First-principles data

At the HSE06 level, a neutral W-on-Ta antisite in Ta3W4Mo (space group R3) (32-atom cell, from the pure elements) (remark: doubtful: it includes the strain energy of another functional's geometry) shows an E_f of 0.2 eV.
According to PET-OMAD-S (machine-learned potential), neutral S on the Pb site (site 1 of 2) in PbSnSSe (space group Cm, no. 8) (36-atom simulation cell, with respect to the elemental phases) has an E_f of 2.0 eV.
According to optPBE-vdW, a neutral Li interstitial in CsYCdBr6 (space group P312) (27-atom cell, from the pure elements) (remark: doubtful: it includes the strain energy of another functional's geometry) has an E_f of -0.5 eV.
According to LDA, neutral Pb on the S site (site 3 of 5) in Pb3Cd3S5Se (space group P1, no. 1) (24-atom simulation cell, with respect to the elemental phases) (remark: doubtful: it includes the strain energy of another functional's geometry) has an E_f of 2.8 eV.
At the r2SCAN+D3(BJ)-ATM level, neutral Cu in an interstitial position in K2AcBiSe4 (space group P2/m, no. 10) (32-atom simulation cell, with respect to the elemental phases) (remark: doubtful: it includes the strain energy of another functional's geometry) shows an E_f of 1.6 eV.
According to SevenNet-0 (machine-learned potential), neutral Hf on the Zr site in HfZrNb2N4 (space group P-6m2, no. 187) (32-atom simulation cell, with respect to the elemental phases) has an E_f of -0.2 eV.
At the rVV10 level, neutral Hf on the Pt site (site 1 of 2) in HfPt4Se10 (space group P-3m1, no. 164) (45-atom simulation cell, with respect to the elemental phases) shows an E_f of -2.0 eV.
At the r²SCAN level, a neutral C vacancy (site 2 of 3) in ZrTi7C4 (space group Pm) (36-atom cell, from the pure elements) shows an E_f of 3.1 eV.
At the r2SCAN+SOC level, neutral Te on the Pb site (site 4 of 4) in Pb8STe7 (space group P-1, no. 2) (32-atom simulation cell, with respect to the elemental phases) (remark: doubtful: it includes the strain energy of another functional's geometry) shows an E_f of 1.6 eV.
According to r2SCAN+SOC, the neutral Zn vacancy (site 1 of 4) in Ca3LaZn8 (space group P3, no. 143) (36-atom simulation cell, with respect to the elemental phases) (remark: doubtful: it includes the strain energy of another functional's geometry) has an E_f of 1.6 eV.
According to r²SCAN, the neutral Hg vacancy (next to 1 Se and 3 Te) in Hg2Zn5Se2Te5 (space group P1, no. 1) (28-atom simulation cell, with respect to the elemental phases) has an E_f of 1.6 eV.
At the PBEsol level, a neutral H interstitial in ScCu2O4 (space group I41/a) (28-atom cell, from the pure elements) shows an E_f of -0.1 eV.
According to HSE06, neutral Co on the Ga site (13-fold site) in Ir2CoGa4 (space group R-3m, no. 166) (28-atom simulation cell, with respect to the elemental phases) (remark: doubtful: it includes the strain energy of another functional's geometry) has an E_f of -2.2 eV.
According to MS1, neutral Li in an interstitial position in In5GaN4As2 (space group Cm, no. 8) (24-atom simulation cell, with respect to the elemental phases) (remark: doubtful: it includes the strain energy of another functional's geometry) has an E_f of 0.0 eV.
At the vdW-DF-cx level, the neutral O vacancy (site 3 of 4) in Mg7NiO8 (space group P4/mmm, no. 123) (32-atom simulation cell, with respect to the elemental phases) (remark: doubtful: it includes the strain energy of another functional's geometry) shows an E_f of 7.1 eV.
At the OFR2 level, the neutral Ga vacancy (site 4 of 6) in Ga6N5Sb (space group Pm, no. 6) (24-atom simulation cell, with respect to the elemental phases) (remark: doubtful: it includes the strain energy of another functional's geometry) shows an E_f of 4.0 eV.
According to PET-OMat-S (machine-learned potential), the neutral S vacancy (next to 5 Sn and 1 Sr) in SrSnS2 (space group Pmn21, no. 31) (32-atom simulation cell, with respect to the elemental phases) has an E_f of 2.4 eV.
At the PBEsol level, the neutral K vacancy (14-fold site) in K3Cu3P2 (space group R-3m, no. 166) (32-atom simulation cell, with respect to the elemental phases) shows an E_f of 1.7 eV.
According to r²SCAN, neutral Pd on the Si site (next to 3 Hf and 6 Pd) in HfPdSi (space group P31m, no. 157) (27-atom simulation cell, with respect to the elemental phases) has an E_f of 0.9 eV.
At the PBEsol level, neutral Rh on the vanadium site in VRh2Pt (space group Ama2, no. 40) (32-atom simulation cell, with respect to the elemental phases) shows an E_f of 2.1 eV.
At the PBEsol level, the neutral Cu vacancy (next to 3 Al and 9 Cu) in Ag3Cu2Al3 (space group P3m1, no. 156) (32-atom simulation cell, with respect to the elemental phases) shows an E_f of 0.9 eV.
At the r²SCAN level, the neutral Hf vacancy (site 1 of 2) in Hf4SnC2As (space group P-6m2, no. 187) (32-atom simulation cell, with respect to the elemental phases) shows an E_f of 5.2 eV.
According to BLYP, the neutral Al vacancy in Mn4AlSnC2 (space group P-6m2, no. 187) (32-atom simulation cell, with respect to the elemental phases) (remark: not the ground state; doubtful: it includes the strain energy of another functional's geometry) has an E_f of 1.7 eV.
At the HSE06 level, a neutral Sn interstitial in ZnIn2SnO6 (space group R3, no. 146) (40-atom simulation cell, with respect to the elemental phases) (remark: doubtful: it includes the strain energy of another functional's geometry) shows an E_f of 6.6 eV.